DFT results

DFT (PBEsol) gives rhombohedral ZnSiN₂ [R-3m, #166] a hole eff. mass (directional harmonic avg.) of 0.667 mₑ, a polycrystalline shear modulus in the Voigt-Reuss-Hill approximation of 127.7 GPa, an E_Hill of 327.7 GPa, a C11 of 546.7 GPa and a C12 of 133.7 GPa. r2SCAN meta-GGA gives orthorhombic ordered GaP₀.₈Sb₀.₂ [Imm2, #44] (+1% isotropic strain within the (100) plane) a lowest optical phonon frequency at Γ (imaginary shown as negative) of 63.03 cm-1. DFT-LDA gives Li2ZnSnSe2Te2 [C2] an average volume per atom of 26.1 Å³ per atom. r2SCAN meta-GGA predicts that rhombohedral PdNiO₂ [R-3m, #166] (+0.5% isotropic strain within the (0001) plane) has an average volume per atom of 10.6 Å³ per atom. PET-MAD-S 1.6 (machine-learned potential) gives triclinic CsTlCuAgBr₃Cl [P1, #1] a heat of formation of -1.06 eV/atom. revTPSS gives cooperite (PtS) a calculated minimum direct band gap of 0.542 eV. Measurements on PtS (P42/mmc) find an optical gap of 0.8 eV (298 K). HSE06 hybrid DFT gives tetragonal VCuAl₂ [P4/mmm, #123] (with the lattice vectors of VPtAl₂) an average DOS within approximately ±0.2 eV of the Fermi level of 0.247 states/eV per atom and an avg. Fermi velocity v_F of 5.112 10⁵ m/s. DFT (PBEsol) gives ScGaSb2S6 [Pm] a lowest optical phonon frequency at Γ (imaginary shown as negative) of 45.62 cm-1. r2SCAN meta-GGA predicts that Zn2BC2 [I4/mmm] has a heat of formation of 0.62 eV/atom. rSCAN predicts that BaCu2AsP [I4mm] (on the lattice of BaRh2AsP) has an average DOS within approximately ±0.2 eV of the Fermi level of 0.511 states/eV per atom. HSE06 hybrid DFT predicts that rhombohedral La₂NiTe [R-3m, #166] (with the lattice vectors of La₂PtTe) has an average DOS within approximately ±0.2 eV of the Fermi level of 0.341 states/eV per atom and an avg. Fermi velocity v_F of 2.495 10⁵ m/s. HSE06 hybrid DFT gives tetragonal AlBAs₂ [P-4m2, #115] a lowest optical phonon frequency at Γ (imaginary shown as negative) of 81.99 cm-1. MACE-MPA-0 (machine-learned potential) predicts that orthorhombic Ta₂Ga₅Co [C222, #21] has a polycrystalline shear modulus in the Voigt-Reuss-Hill approximation of 60.79 GPa, an E_Hill of 161.3 GPa, a highest phonon frequency at q = 0 for the cell used in the calculation of 227.9 cm-1, a formation energy referenced to the I4/mmm phases of TaCo₃ and TaGa₃ of 29.78 meV/atom, a ν (Hill average) of 0.326 and a polycrystalline P-wave velocity of 4.728 km/s. MACE-MPA-0 (machine-learned potential) predicts that tetragonal Mg₃Y₂Hf [P4/mmm, #123] has an average volume per atom of 25.3 Å³ per atom. PET-OMAD-S (machine-learned potential) gives MgAuZn2Se4 [I-42m] (+1.2% biaxial strain in the (001) plane) an average volume per atom of 23.9 Å³ per atom. MACE-MPA-0 (machine-learned potential) gives cubic IrPdCuAl [F-43m, #216] (uniaxial strain ε = +1% along [110]) (remark: without LO-TO splitting) a highest optical phonon frequency at Γ of 260 cm-1.